DFT results

Task: estimate the HSE result for lanthanum hopping between interstitial positions in hexagonal BN (q=+3).
Answer: migration barrier (within the (0 0 1) plane) 0.17 eV

Task: estimate the HSE result for tin hopping between interstitial positions in monoclinic HfO$_2$ (q=+4) (remark: this method missed its lab check).
Answer: migration barrier (within the (-1 0 2) plane) 2.49 eV

Q: What does r²SCAN give for sulfur hopping between interstitial positions in β-N$_4$Si$_3$ (q=-2)?
A: The migration barrier (along [0 0 1]) is 0.10 eV.

Q: What does HSE give for Mn migration by the interstitial mechanism in TiO2 (anatase, charge +3, unpaired electrons: 4) (remark: this method missed its lab check)?
A: The migration barrier (in all three dimensions) is 1.02 eV.

Q: What does r2SCAN on a learned potential's paths give for strontium hopping between interstitial positions in Cu$_3$O$_5$Sr$_2$ (space group Cmmm) (ion charge: 2, path: the easiest)?
A: The migration barrier is 1.55 eV.

Q: What does r²SCAN give for Ga migration by the interstitial mechanism in MgO (space group Fm-3m) (rock-salt, charge +3)?
A: The migration barrier (in all three dimensions) is 0.74 eV.

Q: What does r²SCAN give for carbon hopping between interstitial positions in bixbyite O$_3$Y$_2$ (q=+4) (remark: this method missed its lab check)?
A: The migration barrier (in all three dimensions) is 2.04 eV.

Task: estimate the RPA+ on r2SCAN's orbitals result for ruthenium hopping between interstitial positions in AlAs (q=+2) (remark: At the highest saddle the closed shell isn't the lowest electronic state; If the spin changes on the way, to 2 unpaired electrons, the barrier in r2SCAN in the smaller cell could be as low as 2.23 eV; If the spin changes on the way, to 4 unpaired electrons, the barrier in r2SCAN could be as low as 2.14 eV; If the spin changes on the way, to 4 unpaired electrons, the barrier in HSE06 could be as low as 2.14 eV; r2SCAN's gap at that k-point is only 0.36 eV in one structure, and the RPA is unsure at small gaps).
Answer: migration barrier (in all three dimensions) 2.35 eV

Q: What does HSE06 on a learned potential's paths give for beryllium vacancy diffusion in zincblende BeS (ion charge: 2, path: the easiest)?
A: The migration barrier is 1.66 eV.

Task: estimate the HSE result for iron hopping between interstitial positions in rhombohedral FOY (q=+1, unpaired electrons: 3) (remark: this method missed its lab check).
Answer: migration barrier (within the (0 0 1) plane) 2.58 eV

Task: estimate the r2SCAN on a learned potential's paths result for platinum hopping between interstitial positions in tetragonal Pt$_2$Si (path: the easiest).
Answer: migration barrier 1.03 eV

Task: estimate the HSE result for iron hopping between interstitial positions in diamond-cubic C (q=+1, unpaired electrons: 1).
Answer: migration barrier (in all three dimensions) 1.13 eV

Task: estimate the HSE result for chlorine hopping between interstitial positions in bixbyite O$_3$Sc$_2$ (q=+1).
Answer: migration barrier (in all three dimensions) 2.03 eV

Task: estimate the r²SCAN result for silicon hopping between interstitial positions in CdTe (q=+2) (remark: this method missed its lab check).
Answer: migration barrier (in all three dimensions) 0.77 eV

Q: What does r²SCAN give for diffusion of oxygen-site carbon via oxygen vacancies in wurtzite BeO (q=0)?
A: The migration barrier (within the (0 0 1) plane) is 3.03 eV, the top of the highest hop in which the guest moves is 1.43 eV and the upper bound on the migration barrier (in all three dimensions) is 3.86 eV.

Task: estimate the HSE result for Zn migration by the interstitial mechanism in MoS2 (bulk 2H, charge 0) (remark: this method missed its lab check).
Answer: migration barrier (within the (0 0 1) plane) 0.94 eV